We ran HSE06 on V2In in I4/mmm, tetragonal and found that its density of states within about 0.4 eV of the Fermi level is 0.490 states/eV per atom, its shear modulus (Hill average) is 93.67 GPa, its Young's modulus (Hill average) is 232.0 GPa, its elastic constant C11 is 254.7 GPa, its elastic constant C12 is 131.2 GPa and its elastic constant C13 is 91.27 GPa.
We ran r2SCAN+SOC on Ag substituting for Rh (9-fold site) in ZrRhSn in P-62c (1 in 12) and found that its density of states within about 0.4 eV of the Fermi level is 0.376 states/eV per atom.
When Pt7Ag in Fm-3m, cubic is calculated with r²SCAN, the density of states within about 0.4 eV of the Fermi level is 1.118 states/eV per atom.
We ran HISS on Ti3RhZn2 in P4mm and found that its density of states within about 0.4 eV of the Fermi level is 0.395 states/eV per atom.